Simulation summary

With r²SCAN, we obtain for monoclinic SrLaCuSbO6 (Pc) a ratio of bulk modulus to shear modulus of 2.18, a P-wave velocity V_P of 5.51 km s⁻¹, a S-wave velocity V_S of 2.94 km s⁻¹, a mean sound speed of 3.28 km s⁻¹, a Debye temperature θ_D of 417 K and a minimum lattice contribution to the thermal conductivity of 1.2 W/m-K.
With r²SCAN, we obtain for tetragonal Zr4TaAl3 (I4/mcm) an Al–Al nearest-neighbor distance of 2.68 Å, a Ta–Ta nearest-neighbor distance of 2.68 Å, a Ta–Al nearest-neighbor distance of 2.78 Å and a Zr–Al nearest-neighbor distance of 2.90 Å.
Calculations on Zr2Ni3Ga (P63/mmc) with r²SCAN yield an optical absorption per unit volume of a small spherical particle in water between 400 and 700 nm of 13 μm²/μm³ and an optical absorption per unit volume of a small spherical particle in water between 700 and 1350 nm of 3.9 μm²/μm³.
Calculations on YAgSnS3 (P21/m) with r2SCAN shifted to the HSE06 gap yield a refractive index extrapolated to infinite wavelength of 2.92, a clamped-ion dielectric permittivity ε(∞) of 8.51, a 589 nm refractive index of 3.45, a long-wavelength birefringence of 0.115, a birefringence at 589 nm of 0.411 and a direct absorption onset at α = 1 μm⁻¹ of 1.99 eV.
With HSE06, we obtain for trigonal Tm2GeAt2 (P-3m1) (remark: 4f levels left out) a computed bandgap of 0.49 eV.
Calculations on TiO (P1) with r2SCAN+U yield a ΔE_f of -2.53 eV atom⁻¹. When TiO (phase not stated) is measured, the formation enthalpy is -520 kJ/mol (298 K).
Calculations on tetragonal ordered Ta0.5Nb0.5Ir3 (P4/mmm) with r²SCAN yield a Ta 5d PDOS per atom integrated over occupied states of 3.8, an occupied Ta 5d band center relative to the Fermi level of -3.93 eV, a Nb 4d PDOS per atom integrated over occupied states of 4.1, an occupied Nb 4d band center relative to the Fermi level of -3.83 eV, an Ir 5d PDOS per atom integrated over occupied states of 7.9 and an occupied Ir 5d band center relative to the Fermi level of -3.65 eV.
With r2SCAN+rVV10, we obtain for Rb4Sc3USe8 (R-3m) a computed bandgap of 0.00 eV.